{"compound": "orthorhombic Ag5Cu4", "space_group": "No. 69", "system": "(010) surface, film 4.0 angstroms in thickness", "method": "PBEsol", "remark": "doubtful", "work function [eV]": 4.65}
{"compound": "tetragonal Ca2Pd4InSb3", "space_group": "No. 115", "system": "neutral vacancy on the Sb sublattice (4-fold site), vs. pure elements, 30 atoms/cell", "method": "BEEF-vdW", "remark": "doubtful: it includes the strain energy of another functional's geometry", "formation enthalpy [eV]": 1.29}
{"compound": "tetragonal Y2Sc4InGaC2", "space_group": "No. 139", "method": "HSEsol", "remark": "doubtful: differences from other cells or methods may come from unequal k-meshes, smearings or other settings", "K0 [GPa]": 103}
{"compound": "CaPtSiGe2", "space_group": "I4mm", "method": "r2SCAN", "volume per atom [Å^3/atom]": 19.0}
{"compound": "orthorhombic Zr5CN4", "space_group": "No. 71", "method": "r2SCAN+D3(BJ)-ATM", "volume per atom [Å^3/atom]": 12.2}
{"compound": "full-Heusler TiMn2Al", "system": "(110) surface, film 4.2 angstroms in thickness", "method": "PBEsol+SOC", "remark": "doubtful", "magnetic moment per atom [Bohr magnetons per atom]": 0.99}
{"compound": "orthorhombic RbAuSe", "space_group": "No. 63", "system": "(100) surface, film 13.5 angstroms in thickness", "method": "HISS", "ionisation energy [eV]": 5.12}
{"compound": "Co2NiSi3", "system": "(11-20)-oriented slab, thickness ≈ 8 Å, indexed as {110} in the underlying cubic cell, Pd substituted for the outermost Co", "method": "PBEsol", "density of states N(E) averaged over approximately EF ± 0.2 eV [states/eV per atom]": 0.425}
{"compound": "monoclinic In4AlP2Sb3", "space_group": "No. 5", "method": "PBEsol", "K0 [GPa]": 54}
{"compound": "tetragonal Ru2CoAl3", "space_group": "No. 129", "system": "neutral Al antisite on the Ru site (site 2 of 2), 24-atom supercell", "method": "GAM", "density of states N(E) averaged over approximately EF ± 0.4 eV [states/eV per atom]": 0.436}
{"compound": "tetragonal HfTi3C2N2", "space_group": "No. 99", "system": "Mo replacing Ti (site 1 of 3), substituted fraction x = 1/12", "method": "SevenNet-0 (machine-learned potential)", "substitutional energy [eV]": 2.81}
{"compound": "orthorhombic YWN3", "space_group": "No. 40", "system": "(100) surface, film 5.6 angstroms in thickness", "method": "HSEsol", "remark": "doubtful: it includes the strain energy of another functional's geometry", "surface energy γ [J m⁻²]": 1.66}
{"compound": "In8Sn3", "space_group": "C2/m", "system": "(100) surface, 10.2 Å film", "method": "vdW-DF", "remark": "doubtful: it includes the strain energy of another functional's geometry", "surface energy γ [J m⁻²]": 0.28}
{"compound": "tetragonal AcOCl", "space_group": "No. 129", "system": "(100) surface, film 10.5 angstroms in thickness", "method": "r2SCAN", "conduction band minimum below the vacuum level [eV]": 1.03}
{"compound": "cubic Mg3Gd", "space_group": "No. 225", "system": "(110) surface, film 7.7 angstroms in thickness", "method": "r2SCAN", "remark": "not the ground state", "work function [eV]": 3.71}
{"compound": "GaAl4As3Sb2", "space_group": "I-4m2", "system": "(100) surface, 4.2 Å film", "method": "HSE06", "conduction band minimum below the vacuum level [eV]": 3.57}